First-principles data

Task: estimate the GGA-PBEsol result for Al substituting for Ga (site 1 of 2) in BaGa2O4 (Cc) (1 in 8).
Answer: substitution energy -2.7 eV

Task: estimate the HSE result for cobalt on the sulfur site (site 3 of 8) in AsS2 (#4) (sublattice concentration 1/16) (remark: doubtful: it includes the strain energy of another functional's geometry).
Answer: substitution energy 0.9 eV

Q: What does r2SCAN+D3(BJ) give for silicon on the phosphorus site in cristobalite-type PNO (#24) (sublattice concentration 1/12) (remark: doubtful: it includes the strain energy of another functional's geometry)?
A: The substitution energy is 0.0 eV.

Task: estimate the r²SCAN result for zinc on the silicon site in MoNi2Si2 (#127) (sublattice concentration 1/12).
Answer: substitution energy 1.0 eV

Q: What does r²SCAN give for gallium on the arsenic site (8-fold site) in NbAs2 (#12) (sublattice concentration 1/24)?
A: The substitution energy is 1.7 eV.

Task: estimate the GGA-PBEsol result for boron on the carbon site (site 1 of 3) in Ti4MoC5 (#166) (sublattice concentration 1/20).
Answer: substitution energy 1.1 eV

Q: What does r²SCAN give for magnesium on the bismuth site in Cs2AgBiBr6 double perovskite (sublattice concentration 1/4) (remark: doubtful)?
A: The substitution energy is -1.5 eV.

Task: estimate the GGA-PBEsol result for europium on the barium site in Ba2N2At (#2) (sublattice concentration 1/12).
Answer: substitution energy -0.1 eV

Task: estimate the GGA-PBEsol result for chlorine on the sulfur site in Mg3CdS4 (#215) (sublattice concentration 1/16).
Answer: substitution energy 1.1 eV

Q: What does SevenNet-l3i5 (machine-learned potential) give for titanium on the zirconium site (6-fold site) in Zr10FeSb5 (#5) (sublattice concentration 1/20)?
A: The substitution energy is -0.1 eV.

Task: estimate the PET-OMat-S (machine-learned potential) result for lead on the indium site (6-fold site) in In2BiSe4 (#74) (sublattice concentration 1/8).
Answer: substitution energy -0.1 eV

Q: What does r2SCAN+SOC give for scandium on the tantalum site in Zr2TaMoC4 (#1) (sublattice concentration 1/4) (remark: doubtful: it includes the strain energy of another functional's geometry)?
A: The substitution energy is -0.5 eV.

Q: What does r²SCAN give for antimony on the tellurium site in Ga2Se2Te (#109) (sublattice concentration 1/6)?
A: The substitution energy is 1.3 eV.

Task: estimate the GGA-PBEsol result for zinc on the aluminum site (4-fold site) in PdAl4Si (#166) (sublattice concentration 1/16) (remark: doubtful).
Answer: substitution energy 0.2 eV

Task: estimate the GGA-PBEsol result for palladium on the iridium site (6-fold site) in Ir3Ni5Si8 (#8) (sublattice concentration 1/6).
Answer: substitution energy 0.5 eV

Task: estimate the PET-MAD-S 1.6 (machine-learned potential) result for zinc on the gallium site in AgCuGa (#187) (sublattice concentration 1/12).
Answer: substitution energy -0.1 eV